hexagonal intermetallic TiPd<sub>2</sub>In [P6<sub>3</sub>/mmc], (11-20) facet, 8.7 Å thick layer / r2SCAN+SOC / density of states N(E) averaged over approximately E<sub>F</sub> ± 0.2 eV: 0.701 states/eV per atom
trigonal ordered TaW<sub>0.5</sub>Mo<sub>0.5</sub>C<sub>2</sub> [P3m1] / DFT-PBEsol / density of states N(E) averaged over approximately E<sub>F</sub> ± 0.2 eV: 0.402 states/eV per atom / G<sub>VRH</sub>: 207.8 GPa / Young's modulus (Voigt–Reuss–Hill average): 519.6 GPa / C11: 606.7 GPa / C12: 211.0 GPa / C13: 161.5 GPa
trigonal As1 S2 Y3 [P-3m1], (10-10) facet, 13.6 Å thick layer / DFT-HSE06 / density of states N(E) averaged over approximately E<sub>F</sub> ± 0.2 eV: 0.300 states/eV per atom
SrRhCoSi2 [I-4m2], (100) surface, 8.0 Å film / DFT-PBEsol / density of states N(E) averaged over approximately E<sub>F</sub> ± 0.2 eV: 0.568 states/eV per atom
cubic intermetallic Y<sub>2</sub>ZnAl [Fm-3m], (110) facet, 7.5 Å thick layer / DFT-HSE06 (remark: doubtful) / density of states N(E) averaged over approximately E<sub>F</sub> ± 0.2 eV: 0.531 states/eV per atom
tetragonal intermetallic RuNi<sub>2</sub>Al<sub>3</sub> [P4/mmm], (101) facet, 11.2 Å thick layer / DFT-HSE06 / density of states N(E) averaged over approximately E<sub>F</sub> ± 0.2 eV: 0.328 states/eV per atom
hexagonal Sb1 Sc2 Se1 [P-6m2], (11-20) facet, 5.9 Å thick layer / mBEEF / density of states N(E) averaged over approximately E<sub>F</sub> ± 0.2 eV: 0.515 states/eV per atom
rhombohedral PdSnSe<sub>2</sub> (palladium tin selenide) [R-3m], (11-20) facet, 7.9 Å thick layer / SCAN+rVV10 / density of states N(E) averaged over approximately E<sub>F</sub> ± 0.2 eV: 0.576 states/eV per atom
orthorhombic intermetallic Ag<sub>2</sub>Cu<sub>7</sub>Al<sub>3</sub> [Imm2], (010) facet, 5.5 Å thick layer / DFT-r2SCAN / density of states N(E) averaged over approximately E<sub>F</sub> ± 0.2 eV: 0.354 states/eV per atom
tetragonal Ti<sub>4</sub>VN<sub>4</sub> (titanium vanadium nitride) [I4/m], (001) facet, 6.3 Å thick layer / DFT-r2SCAN / density of states N(E) averaged over approximately E<sub>F</sub> ± 0.2 eV: 0.398 states/eV per atom / spin polarization near E<sub>F</sub>: 11.90 % / largest on-site spin moment: 1.456 μB
hexagonal C1 Sb1 Ti2 [P6<sub>3</sub>/mmc] / DFT-r2SCAN / density of states N(E) averaged over approximately E<sub>F</sub> ± 0.2 eV: 0.659 states/eV per atom
rhombohedral ordered ScSe<sub>0.5</sub>S<sub>0.5</sub> [R3m], (11-20) facet, 5.5 Å thick layer / DFT-HSE06 / density of states N(E) averaged over approximately E<sub>F</sub> ± 0.2 eV: 0.466 states/eV per atom
cubic intermetallic La<sub>6</sub>NiSn<sub>2</sub> [Fm-3m] / r2SCAN+rVV10 / density of states N(E) averaged over approximately E<sub>F</sub> ± 0.2 eV: 0.869 states/eV per atom
ScZn2 [P6/mmm], (11-20) surface, 10.7 Å film / DFT-PBEsol / density of states N(E) averaged over approximately E<sub>F</sub> ± 0.2 eV: 0.971 states/eV per atom
monoclinic intermetallic CaAuInGa [C2/m], (100) facet, 10.4 Å thick layer / DFT-r2SCAN (remark: doubtful) / density of states N(E) averaged over approximately E<sub>F</sub> ± 0.2 eV: 0.357 states/eV per atom
orthorhombic ScTiGe<sub>4</sub> (scandium titanium germanide) [Amm2] / DFT-HSE06 / density of states N(E) averaged over approximately E<sub>F</sub> ± 0.2 eV: 0.271 states/eV per atom
tetragonal intermetallic Sc<sub>5</sub>Pt<sub>4</sub>Ga [P4/mmm], (110) facet, 4.6 Å thick layer / DFT-HSE06 / density of states N(E) averaged over approximately E<sub>F</sub> ± 0.2 eV: 0.548 states/eV per atom
ZrFeSb [P63mc], (11-20) surface, 4.3 Å film / DFT-PBEsol / density of states N(E) averaged over approximately E<sub>F</sub> ± 0.2 eV: 1.198 states/eV per atom / spin polarization near E<sub>F</sub>: -54.71 % / largest on-site spin moment: 2.041 μB
monoclinic intermetallic Au<sub>2</sub>CuSn<sub>4</sub> [C2/m], (001) facet, 11.7 Å thick layer / DFT-PBEsol / density of states N(E) averaged over approximately E<sub>F</sub> ± 0.2 eV: 0.394 states/eV per atom
monoclinic intermetallic Pd<sub>5</sub>Au<sub>7</sub> [C2/m], (100) facet, 19.3 Å thick layer / r2SCAN+SOC / density of states N(E) averaged over approximately E<sub>F</sub> ± 0.2 eV: 0.499 states/eV per atom
orthorhombic intermetallic BaCuGa<sub>2</sub> [Cmcm] / DFT-PBEsol / density of states N(E) averaged over approximately E<sub>F</sub> ± 0.2 eV: 0.487 states/eV per atom
monoclinic B2 C1 S3 Zr6 [C2/m], (100) facet, 22.5 Å thick layer / DFT-r2SCAN / density of states N(E) averaged over approximately E<sub>F</sub> ± 0.2 eV: 0.308 states/eV per atom
intermetallic PdAl, slab cut parallel to the (110) plane, thickness ~10 Å, In replacing the outermost Al atoms / DFT-PBEsol (remark: doubtful) / density of states N(E) averaged over approximately E<sub>F</sub> ± 0.2 eV: 0.426 states/eV per atom
rhombohedral intermetallic Mo<sub>6</sub>Ni<sub>7</sub> [R-3m], (10-11) facet, 8.0 Å thick layer / DFT-r2SCAN / density of states N(E) averaged over approximately E<sub>F</sub> ± 0.2 eV: 1.199 states/eV per atom
orthorhombic intermetallic W<sub>6</sub>Mo [Fmmm], (100) facet, 7.9 Å thick layer / DFT (LDA) / density of states N(E) averaged over approximately E<sub>F</sub> ± 0.2 eV: 0.864 states/eV per atom
Au5CuBi4, (110) film, about 12 Å thick, with Sb for the outermost Bi / N12 / density of states N(E) averaged over approximately E<sub>F</sub> ± 0.2 eV: 0.502 states/eV per atom
rhombohedral intermetallic Pd<sub>2</sub>AgCuIn [R3m] / DFT-HSE06 / density of states N(E) averaged over approximately E<sub>F</sub> ± 0.2 eV: 0.303 states/eV per atom
Mn2As [F-43m], (110) surface, 7.7 Å film / DFT (LDA) (remark: doubtful) / density of states N(E) averaged over approximately E<sub>F</sub> ± 0.2 eV: 0.830 states/eV per atom / spin polarization near E<sub>F</sub>: 38.73 % / largest on-site spin moment: 2.498 μB
tetragonal intermetallic HfV<sub>2</sub>Ga<sub>4</sub> [I4/mmm] / WC / density of states N(E) averaged over approximately E<sub>F</sub> ± 0.2 eV: 0.373 states/eV per atom
orthorhombic intermetallic Pt<sub>3</sub>Ni<sub>4</sub> [Immm], (010) facet, 3.6 Å thick layer / DFT-r2SCAN / density of states N(E) averaged over approximately E<sub>F</sub> ± 0.2 eV: 1.126 states/eV per atom / spin polarization near E<sub>F</sub>: -64.45 % / largest on-site spin moment: 1.051 μB
cubic intermetallic HfIrCuAl [F-43m] / r2SCAN+SOC / density of states N(E) averaged over approximately E<sub>F</sub> ± 0.2 eV: 0.578 states/eV per atom / average Fermi velocity: 4.084 10⁵ m/s
orthorhombic intermetallic Y<sub>6</sub>CoCu<sub>5</sub> [Immm], (001) facet, 21.6 Å thick layer / DFT (LDA) / density of states N(E) averaged over approximately E<sub>F</sub> ± 0.2 eV: 0.809 states/eV per atom